DFT results

Formula, System, Method, Remark, ⁷¹Ga quadrupolar coupling constant C_Q [MHz]
amorphous InGaZnO₄ quenched at 3 K/ps, "Ga atom (bonded to 4 O; 2.46 Å from the defect) at an O vacancy holding two H (charge +2; as one H on metal and a hydroxyl; the missing O was bonded to 2 In, 1 Ga and 1 Zn; nearest metals Ga at 1.9 Å, Zn at 2.1 Å, In at 2.3 Å, In at 2.5 Å and Zn at 3.3 Å)", LAK on r2SCAN geometries, such values missed their lab check; a learned potential made the glass, 19.3